First-principles data

Formula, Space group, Case, Method, Remark, Result, lab value
LaNbC2, "R-3m, No. 166", -, LDA+U, -, volume per atom 14.0 Å³ per atom, -
Ta2NbMoC4, "Cm, No. 8", -, PET-OMAD-S (machine-learned potential), -, polycrystalline shear modulus in the Voigt-Reuss-Hill approximation 156.9 GPa; Young's modulus (Voigt–Reuss–Hill average) 401.1 GPa, -
In4GaAs2Sb3, "R3m, No. 160", -, PET-OMAD-S (machine-learned potential), -, lowest zone-center optical phonon frequency (negative if imaginary) 25.97 1/cm, -
VReS2Se2, "P-6m2, No. 187", -, LDA, doubtful, E_f -0.61 eV atom⁻¹, -
FeCr2BiO8, "P-3m1, No. 164", -, r²SCAN, -, net magnetic moment μ 0.43 μB per atom, -
B20 NiSi, "P213, No. 198", +4.5% axial strain along [110] at fixed cross-section, PBE, doubtful, E(ε) − E(0) 16.09 meV/atom, -
MgZnAl4O8, F-43m, +1.5% biaxial strain in the (111) plane, PBEsol, -, lattice constant a 8.161 angstrom; density ρ 3.980 g/cm³; average nearest-neighbor distance 1.932 angstrom; shortest O–neighbor distance in the first coordination shell 1.922 angstrom; longest O–X distance (X = first-shell neighbor) 1.973 angstrom; strain along the (111) plane normal -0.797 %, -
akimotoite (MgSiO3), -, under biaxial strain of -1% in the (0001) plane, PBEsol, -, calculated minimum direct band gap 5.979 eV, "unstrained MgSiO3 (enstatite, Pbca): band gap = 8.8 eV (300 K, normal-incidence specular reflectance)"
Zn6Se5Te, "P3m1, No. 156", -, r²SCAN, -, electron effective mass 0.13 m0, -
SrZrNi4P4, C2/m, -, PBEsol, -, E_f -0.92 eV atom⁻¹, -
ZrNbCN, R3m, -, PBEsol, -, lattice constant a 3.185 angstrom; lattice parameter c 15.67 angstrom; density ρ 7.604 g/cm³; average nearest-neighbor distance 2.233 angstrom, -
Cs2Au4CdS4, "Ibam, No. 72", -, mBJ, -, calculated minimum direct band gap 3.066 eV, -
SnGe5N8, F-43m, -, PET-MAD-S 1.6 (machine-learned potential), -, lowest zone-center optical phonon frequency (negative if imaginary) 152.9 1/cm, -
IrNiGeSi, "Pm, No. 6", -, PBEsol, -, E_f -0.51 eV atom⁻¹, -
HfZr2O6, "P-3m1, No. 164", -, rSCAN, -, calculated minimum direct band gap 4.216 eV, -
MgZn5O6, "P31m, No. 157", "+2% (10-10) biaxial strain, out-of-plane dimension fixed", LDA, -, E(ε) − E(0) 9.599 meV/atom; ⟨σ_∥⟩ (tension positive) 6.547 GPa, -